{"compound": "bare Ru(0001) slab", "system": "reaction [C2H5S]* + Ru(EtCp)2 → EtCp* + [C2H5S]Ru(EtCp) (Ru(EtCp)2 = bis(ethylcyclopentadienyl)ruthenium) at a full inhibitor layer of diethyl sulfide (bound by Et2S → C2H5S* + C2H5*; 2.5 per nm²), 1.57 nm² periodic slab, gas held at 10 Pa", "method": "transition-state theory on r2SCAN+rVV10", "remark": "not checked against measurements; from a constrained structure, not a true saddle; with estimated vibrations", "log10 of the net rate per site in s⁻¹ at 150 °C, for this reaction in the absence of competing ones": -26.2, "log10 of the net rate per site in s⁻¹ at 250 °C, for this reaction in the absence of competing ones": -20.5, "log10 of the net rate per site in s⁻¹ at 350 °C, for this reaction in the absence of competing ones": -16.7}
{"compound": "amorphous Si3N4 with 4.3 NH2 and 4.3 NH per nm²", "system": "reaction [C2H3O2]* + Ru(EtCp)(dmpd) → dmpd* + [C2H3O2]Ru(EtCp) (Ru(EtCp)(dmpd) = (2,4-dimethylpentadienyl)(ethylcyclopentadienyl)ruthenium) at a full inhibitor layer of acetic acid (bound by AcOH + NH2* → C2H3O2* + NH3; 4.3 per nm²), 1.16 nm² cell, gas at 10 Pa", "method": "transition-state theory on ωB97M-V//r2SCAN+rVV10", "remark": "not checked against measurements; from a constrained structure, not a true saddle; its edge-sharing tetrahedra may be unusually reactive; one patch of a glass that a learned potential made; the final products' energy is unknown; the slab has a lower form; with estimated vibrations", "log10 of the net rate per site in s⁻¹ at 150 °C, for this reaction in the absence of competing ones": -54.1, "log10 of the net rate per site in s⁻¹ at 250 °C, for this reaction in the absence of competing ones": -43.9, "log10 of the net rate per site in s⁻¹ at 350 °C, for this reaction in the absence of competing ones": -36.9}
{"compound": "amorphous HfO2 with 6.7 OH nm⁻² after the reaction O-H* + MoO2Cl2 → O-MoO2Cl* + HCl", "system": "reaction MoO2Cl* + H2 → MoHOCl(OH)*, 1.19 nm² periodic slab, gas held at 10 Pa", "method": "transition-state theory on ωB97M-V//r2SCAN+rVV10", "remark": "not checked against measurements; a lower path may exist; one patch of a glass that a learned potential made; the product can fall back, so it assumes a further step that takes 1 s; with estimated vibrations", "log10 of the net rate per site in s⁻¹ at 150 °C, for this reaction in the absence of competing ones": -14.9, "log10 of the net rate per site in s⁻¹ at 250 °C, for this reaction in the absence of competing ones": -13.6, "log10 of the net rate per site in s⁻¹ at 350 °C, for this reaction in the absence of competing ones": -13.3, "log10 of the net rate per site in s⁻¹ at 450 °C, for this reaction in the absence of competing ones": -13.1}
{"compound": "amorphous Al2O3 with 7.2 OH per 100 Å² of surface", "system": "reaction O-H* + Hf(NMe2)4 → O-Hf(NMe2)3* + HNMe2 (Hf(NMe2)4 = tetrakis(dimethylamido)hafnium) at a full inhibitor layer of bis(dimethylamino)dimethylsilane (bound by SiMe2(NMe2)2 + H* → SiC4H12N* + C2H7N; 1.8 per nm²), 1.11 nm² periodic slab, gas held at 10 Pa", "method": "transition-state theory on ωB97M-V//r2SCAN+rVV10", "remark": "not checked against measurements; one patch of a glass that a learned potential made; the slab has a lower form; the top may be a constrained point on the way into the layer; with estimated vibrations", "log10 of the net rate per site in s⁻¹ at 150 °C, for this reaction in the absence of competing ones": -1.4, "log10 of the net rate per site in s⁻¹ at 250 °C, for this reaction in the absence of competing ones": -2.5, "log10 of the net rate per site in s⁻¹ at 350 °C, for this reaction in the absence of competing ones": -3.2}
{"compound": "bare Mo(110) slab", "system": "reaction MoO2Cl2 → MoO2Cl* + Cl* at a full inhibitor layer of 1,3-dimethylimidazol-2-ylidene (bound by IMe → C5H7N2* + ½ H2; 2.6 per nm²), 1.54 nm² periodic slab, gas held at 10 Pa", "method": "transition-state theory on r2SCAN+rVV10", "remark": "not checked against measurements; an unconfirmed saddle; the inhibitors move aside, over an unknown barrier; with estimated vibrations", "log10 of the net rate per site in s⁻¹ at 250 °C, for this reaction in the absence of competing ones": 4.2, "log10 of the net rate per site in s⁻¹ at 400 °C, for this reaction in the absence of competing ones": 4.2, "log10 of the net rate per site in s⁻¹ at 550 °C, for this reaction in the absence of competing ones": 4.1}
{"compound": "amorphous SiO2 with 4.1 OH per nm²", "system": "reaction OH* + MeSH → SMe* + H2O (MeSH = methanethiol), 1.45 nm² cell, gas at 10 Pa", "method": "transition-state theory on optB88-vdW//r2SCAN+rVV10", "remark": "r2SCAN+rVV10 missed its lab check on sticking probabilities; one patch of a glass that a learned potential made; the adsorbed and transition states count from slightly different forms of the surface; the reference surface relaxed to a lower form; the slab has a lower form", "log10 of the net rate per site in s⁻¹ at 150 °C, for this reaction in the absence of competing ones": -13.1, "log10 of the net rate per site in s⁻¹ at 250 °C, for this reaction in the absence of competing ones": -10.7, "log10 of the net rate per site in s⁻¹ at 350 °C, for this reaction in the absence of competing ones": -9.0, "log10 of the net rate per site in s⁻¹ at 450 °C, for this reaction in the absence of competing ones": -7.8}
{"compound": "bare Cu(111) slab", "system": "reaction [C5H7O2]* + Hf(OiPr)4 → OiPr* + [C5H7O2]Hf(OiPr)3* (Hf(OiPr)4 = tetraisopropoxohafnium) at a full inhibitor layer of acetylacetone (enol) (bound by Hacac → C5H7O2* + ½ H2; 2.7 per nm²), 1.48 nm² periodic slab, gas held at 10 Pa", "method": "transition-state theory on r2SCAN+rVV10", "remark": "not checked against measurements; a product has no bond to the surface, and might desorb; an unconfirmed saddle; the product can fall back, so it assumes a further step that takes 1 s; with estimated vibrations", "log10 of the net rate per site in s⁻¹ at 150 °C, for this reaction in the absence of competing ones": -3.1, "log10 of the net rate per site in s⁻¹ at 250 °C, for this reaction in the absence of competing ones": -5.5, "log10 of the net rate per site in s⁻¹ at 350 °C, for this reaction in the absence of competing ones": -7.1}
{"compound": "bare W(110) slab", "system": "reaction ZrCl4 → ZrCl3* + Cl* at a full inhibitor layer of aniline (bound by aniline → C6H6N* + ½ H2; 2.0 per nm²), less one molecule per cell,, 1.48 nm² periodic slab, gas held at 10 Pa", "method": "transition-state theory on r2SCAN+rVV10", "remark": "not checked against measurements; the product can fall back, so it assumes a further step that takes 1 s; with estimated vibrations", "log10 of the net rate per site in s⁻¹ at 150 °C, for this reaction in the absence of competing ones": -2.6, "log10 of the net rate per site in s⁻¹ at 250 °C, for this reaction in the absence of competing ones": -2.1, "log10 of the net rate per site in s⁻¹ at 350 °C, for this reaction in the absence of competing ones": -1.8}